According to first-order quasi-harmonic phonons in HSE06 (with r²SCAN's k-mesh correction), Hf2Co2SbAs in I-42d has a V(300 K) from first-order QHA with HSE06 of 17.14 A^3/atom and a degree of cancellation of the positive part of the thermal expansion by negative-γ phonon modes at 300 K with the HSE06 hybrid functional of 0.00 %.
According to first-order quasi-harmonic phonons in HSE06 (with r²SCAN's k-mesh correction), CuNSZr in R-3m has a V(300 K) from first-order QHA with HSE06 of 14.43 A^3/atom and a degree of cancellation of the positive part of the thermal expansion by negative-γ phonon modes at 300 K with the HSE06 hybrid functional of 0.00 %.